DFT results

The (10-10) surface of ScNb2B6 [No. 191] (4.6 Å film) was studied in PET-MAD-S 1.6 (machine-learned potential), where its E_surf equals 3.69 J m⁻². The (100) surface of ordered Sr0.5Ca0.5NbO3 [No. 121] (8.4 Å film) was studied in MACE-MPA-0 (machine-learned potential), where its E_surf equals 0.95 J m⁻². Ag substituting for Zn in ZnSeO3 [Pnma] (1 in 8) was studied in DFT (r2SCAN), where its total spin moment ms of the cell equals 1 μ_B and its maximum spin magnetic moment on a single atom equals 0.440 μ_B. BaMg2Ag4Zn [No. 166] was studied in DFT (r2SCAN), where its E_form equals -0.13 eV/atom.